* AgIn (space group P6/mmm): PBEsol density of states within about 0.4 eV of the Fermi energy 0.355 states/eV per atom
* cubic AgCu2 (space group Fd-3m), In incorporated on the Ag sublattice, 1-in-8 replacement: HISS density of states within about 0.4 eV of the Fermi energy 0.248 states/eV per atom
* Sc3Ni2In4 (space group P-6), Ga substituting for In (11-fold site), 1 in 12: r2SCAN+rVV10+SOC density of states within about 0.4 eV of the Fermi energy 0.373 states/eV per atom
* tetragonal ordered Ag3Ga0.5Al0.5 (space group P4/mmm), Cd incorporated on the Ag sublattice (next to 8 Ag and 4 Ga), 1-in-24 replacement: MS1 density of states within about 0.4 eV of the Fermi energy 0.295 states/eV per atom
* Ag9Zn2Al (space group P4/mmm), neutral Ag-on-Zn antisite, 24-atom cell: HSE06 density of states within about 0.4 eV of the Fermi energy 0.240 states/eV per atom
* hexagonal Ti3Cr2Si3 (space group P63/mcm): HSE06 (remark: doubtful: the average over energy may be far from the value at the Fermi level itself, and can even change the other way) density of states within about 0.4 eV of the Fermi energy 0.438 states/eV per atom
* monoclinic NbFeSe2 (space group P21/c), Mn incorporated on the Fe sublattice, 1-in-8 replacement: vdW-DF-cx density of states within about 0.4 eV of the Fermi energy 0.551 states/eV per atom, DOS spin polarization near EF -12.26 %, M_tot per cell 14.24 μ_B, highest spin magnetic moment among all atomic sites 2.558 μ_B
* cubic Cs2HgF6 (space group Fm-3m): PBEsol density of states within about 0.4 eV of the Fermi energy 0.608 states/eV per atom